Simulation summary

LuBiB15C11N15H26Te3 [P1] was studied in HSE06 with spin-orbit coupling, where its valley splitting Δ_v of the valence band edge at the HSE06 level equals 0.000 meV and its HSE06 lowest direct band gap minus fundamental band gap, both including spin–orbit coupling equals 0.02 eV.